First-principles data

[DFT (PBEsol)] HfTiSnSiO8 in I-4m2, at 12 GPa: lattice constant a = 6.386 Å, lattice constant c = 6.339 Å, density = 6.439 g/cm³, mean distance to the nearest neighbour = 1.791 Å, shortest distance from O to its first shell of neighbours = 1.619 Å, longest distance from O to its first shell of neighbours = 1.896 Å
[r2SCAN meta-GGA] K2PdCl4 in P4/mmm, -0.75% biaxial strain in the (001) plane: lattice constant a = 7.009 Å, lattice constant c = 4.101 Å, density = 2.691 g/cm³, mean distance to the nearest neighbour = 2.574 Å, shortest distance from Pd to its first shell of neighbours = 2.316 Å, longest distance from Pd to its first shell of neighbours = 2.316 Å; vs expt.: unstrained K2PdCl4 (P4/mmm): density 2.67 g/cm³ (298 K); unstrained K2PdCl4 (tetragonal, P4/mmm): a = 7.04, c = 4.1 Å
[DFT (PBEsol)] ordered NiAs0.5Sb0.5 in P-6m2, at 8 GPa: lattice constant a = 3.699 Å, lattice constant c = 4.942 Å, density = 8.905 g/cm³, mean distance to the nearest neighbour = 2.415 Å, shortest distance from Ni to its first shell of neighbours = 2.363 Å, longest distance from Ni to its first shell of neighbours = 2.579 Å
[DFT (PBEsol)] hafnium titanium zirconium oxide HfTiZr2O8 in I-42m: lattice constant a = 5.014 Å, lattice constant c = 10.34 Å, density = 6.859 g/cm³, mean distance to the nearest neighbour = 1.979 Å, shortest distance from Ti to its first shell of neighbours = 1.854 Å, longest distance from Ti to its first shell of neighbours = 1.854 Å
[PBE+U] lithium europium arsenide Li6Eu6As17 in I-43m: lattice constant a = 11.12 Å
[DFT (PBE)] Cd2Mn2SeTe3 in P3m1: lattice constant a = 4.156 Å, lattice constant c = 13.67 Å, density = 6.465 g/cm³, mean distance to the nearest neighbour = 2.892 Å
[DFT (PBEsol)] TiSi3C4 in P3m1, -0.8% biaxial strain in the (0001) plane: lattice constant a = 3.097 Å, lattice constant c = 20.79 Å, density = 3.464 g/cm³, mean distance to the nearest neighbour = 1.902 Å, shortest distance from Ti to its first shell of neighbours = 1.955 Å, longest distance from Ti to its first shell of neighbours = 2.069 Å
[DFT (PBEsol)] cadmium zinc tin oxide CdZnSn2O6 in R3: lattice constant a = 5.410 Å, lattice constant c = 14.39 Å, density = 6.982 g/cm³, mean distance to the nearest neighbour = 2.062 Å
[DFT (PBEsol)] NbW2CN2 in C2: lattice constant a = 6.354 Å, lattice constant b = 5.019 Å, lattice constant c = 4.063 Å, density = 13.43 g/cm³, mean distance to the nearest neighbour = 2.183 Å, β of the conventional cell = 107.3 °
[DFT (PBE)] ruthenium cobalt nickel silicide RuCoNiSi6 in P3m1, -1% uniaxial strain along [11-20]: lattice constant a = 3.864 Å, lattice constant c = 9.625 Å, density = 5.205 g/cm³, mean distance to the nearest neighbour = 2.334 Å, shortest distance from Ru to its first shell of neighbours = 2.394 Å, longest distance from Ru to its first shell of neighbours = 2.517 Å
[DFT (PBEsol)] SnSi3CGe3 in Cm, +3% biaxial strain in the (001) plane: lattice constant a = 12.93 Å, lattice constant b = 3.956 Å, lattice constant c = 6.521 Å, density = 4.391 g/cm³, mean distance to the nearest neighbour = 2.210 Å, shortest distance from Si to its first shell of neighbours = 1.917 Å
[r2SCAN meta-GGA] GeSiCSn in P3m1: lattice constant a = 3.702 Å, lattice constant c = 18.73 Å, density = 5.187 g/cm³, mean distance to the nearest neighbour = 2.179 Å
[DFT (PBE)] hafnium zirconium titanium hydride Hf2ZrTi3H6 in Pm, +2.4% uniaxial strain along [001]: lattice constant a = 5.625 Å, lattice constant b = 3.102 Å, lattice constant c = 7.952 Å, density = 7.181 g/cm³, mean distance to the nearest neighbour = 1.927 Å, shortest distance from H to its first shell of neighbours = 1.880 Å
[DFT-LDA] Ti2InN in P63/mmc, +1.5% uniaxial strain along [0001]: lattice constant a = 3.013 Å, lattice constant c = 13.94 Å, density = 6.801 g/cm³, mean distance to the nearest neighbour = 2.283 Å, shortest distance from N to its first shell of neighbours = 2.062 Å, longest distance from N to its first shell of neighbours = 2.062 Å; vs expt.: unstrained Ti2InN (hexagonal, P63/mmc): a = 3.07, c = 13.97 Å, density 6.54 g/cm³ (X-ray density)
[PBE+U] rubidium manganese nickel fluoride Rb2MnNiF8 in P2_1/c: lattice constant a = 6.334 Å, lattice constant b = 7.760 Å, lattice constant c = 7.773 Å, β of the conventional cell = 92.60 °
[DFT (PBE)] Ru2CoNiSi8 in P4mm, at 6 GPa: lattice constant a = 3.738 Å, lattice constant c = 11.68 Å, density = 5.538 g/cm³, mean distance to the nearest neighbour = 2.344 Å, shortest distance from Si to its first shell of neighbours = 2.277 Å, longest distance from Si to its first shell of neighbours = 2.736 Å
[DFT (PBE)] Al2GaNP2 in P3m1, at 1.5 GPa: lattice constant a = 3.662 Å, lattice constant c = 8.978 Å, density = 3.180 g/cm³, mean distance to the nearest neighbour = 2.144 Å, shortest distance from Ga to its first shell of neighbours = 2.188 Å, longest distance from Ga to its first shell of neighbours = 2.349 Å
[rev-vdW-DF2] tungsten tin selenide WSnSe4 in P-6m2, -1.2% biaxial strain in the (0001) plane: lattice constant a = 3.466 Å, lattice constant c = 13.13 Å, density = 7.516 g/cm³, mean distance to the nearest neighbour = 2.651 Å, shortest distance from Se to its first shell of neighbours = 2.581 Å, longest distance from Se to its first shell of neighbours = 2.722 Å
[DFT (PBE)] ordered Cd0.5Zn0.5S in P-4m2, P222 order: lattice constant a = 4.032 Å, lattice constant c = 5.655 Å, density = 4.370 g/cm³, mean distance to the nearest neighbour = 2.422 Å
[DFT (PBE)] potassium chromium platinum fluoride K4CrPtF12 in R-3m, +1.5% biaxial strain in the (0001) plane: lattice constant a = 6.077 Å, lattice constant c = 28.97 Å, density = 3.395 g/cm³, mean distance to the nearest neighbour = 2.142 Å, shortest distance from F to its first shell of neighbours = 1.844 Å, longest distance from F to its first shell of neighbours = 1.964 Å
[DFT (PBEsol)] intermetallic WNb2Mo3Co7 in R3m: lattice constant a = 4.725 Å, lattice constant c = 25.34 Å, density = 10.88 g/cm³, mean distance to the nearest neighbour = 2.465 Å
[r2SCAN+rVV10] AlB2N3 in C2/m, at 2 GPa: lattice constant a = 13.20 Å, lattice constant b = 2.653 Å, lattice constant c = 7.917 Å, density = 2.555 g/cm³, mean distance to the nearest neighbour = 1.484 Å, shortest distance from B to its first shell of neighbours = 1.405 Å
[r2SCAN meta-GGA] GaAl4P4As in R3m: lattice constant a = 3.898 Å, lattice constant c = 47.75 Å, density = 2.984 g/cm³, mean distance to the nearest neighbour = 2.376 Å, shortest distance from P to its first shell of neighbours = 2.368 Å, longest distance from P to its first shell of neighbours = 2.382 Å
[DFT (PBE)] thulium nickel germanide TmNi4Ge12 in Im-3: lattice constant a = 8.381 Å